Computed values

Calculations on the reaction Ru(C2H5)Cp(CO)2* + O* → Ru(C2H5)(CO)2* + cyclo[CH(O)CHCHCHCH]* on Ru(10-15) with r²SCAN+rVV10//rev-vdW-DF2 (remark: this method puts whole depositions too far uphill) yield a reaction energy with each species adsorbed separately of -0.54 eV.

Calculations on the reaction Mo(CH2CHCH2)Cp(CO)2* → Mo(CH2CHCH2)(CO)2* + (Cp)* on Mo(321) with optB88-vdW//rev-vdW-DF2 (remark: this method puts whole depositions too far uphill) yield a reaction energy with each species adsorbed separately of -1.57 eV.

With optB88-vdW//rev-vdW-DF2, we obtain for the reaction Al(CH3)Cl* → Al(CH3)* + Cl* on Al/Ni-terminated NiAl(110) (remark: this method puts whole depositions too far uphill) a reaction energy with each species adsorbed separately of 0.45 eV.

With rev-vdW-DF2, we obtain for the reaction NO* → N* + O* on Rh(111) (remark: not checked against measurements) a reaction energy with each species adsorbed separately of -0.97 eV.

Calculations on the reaction O-[C6H11]* + Ru(EtCp)2 → O-Ru(EtCp)* + [C6H11]EtCp (Ru(EtCp)2 = bis(ethylcyclopentadienyl)ruthenium) at a full inhibitor layer of 3-hexyne (bound by hexyne + H* → C6H11*; 2.5 per nm²) on amorphous HfO2 with 6.7 OH per 100 Å² of surface (1.19 nm² cell) with optB88-vdW//r²SCAN+rVV10 (remark: not checked against measurements; one patch of a glass that a learned potential made; the separated products may be too high) yield a ΔE_rxn (separated reactants → separated products) of 2.48 eV.

Calculations on the ligand transfer O* + SF4 → O-SF3* + F*, which hands F to a top Ga atom (originally bonded to 3 O) on bare beta-Ga2O3(010) (1.37 nm² cell) with ωB97M-V//r²SCAN+rVV10 (remark: not checked against measurements; the surface is metastable, as it has a lower form) yield an energy of the product relative to the separated reactants of -2.30 eV.

With rev-vdW-DF2//r²SCAN+rVV10, we obtain for the reaction O-H* + HfCp(NMe2)3 → O-Hf(C5H5)(NMe2)2* + HNMe2 (HfCp(NMe2)3 = (cyclopentadienyl)tris(dimethylamido)hafnium) at a full inhibitor layer of trimethoxy(phenyl)silane (bound by SiPh(OMe)3 + H* → SiC8H11O2* + CH4O; 2.1 per nm²) on amorphous SiO2 with 4.1 OH per nm² (1.45 nm² cell) (remark: not checked against measurements; one patch of a glass that a learned potential made; the slab has a lower form) an E(adsorbed products) − E(separated reactants) of 0.51 eV and a ΔE_rxn (separated reactants → separated products) of 0.13 eV.

With r²SCAN+rVV10//rev-vdW-DF2, we obtain for the AlH(CH3)* fragmentation step giving AlH* + CH3* on an Al3Sc(111) slab with an Al/Sc mixed termination (remark: this method puts whole depositions too far uphill) a reaction energy with each species adsorbed separately of 0.40 eV.